Computed values

With HSE06, we obtain for the (100) surface of CuSn2 (Pnma) (10.7 Å film) (remark: doubtful: it includes the strain energy of another functional's geometry) a γ_surf of 0.59 J/m^2.